Compound & Space group & Case & Method & Computed Eg [eV] \\
\hline
trigonal YGa₄AlN₆ & P3m1 & - & GW (G₀W₀@PBE) & 2.99 \\
tetragonal Sc₂AuIn & P4/mmm & pressurized to 1 GPa & r2SCAN-L & 0.00 \\
tetragonal BaO2 & I4/mmm & -1.5% biaxial strain in the (110) plane & r²SCAN & 2.70 \\
orthorhombic YSc₂InN₄ & Pmmm & +2.25% equibiaxial strain in (010) & r²SCAN & 1.02 \\